CrAsTe in Pca21, (100) surface, 12.6 Å film; TPSS; largest local magnetic moment (spin contribution): 3.168 Bohr magnetons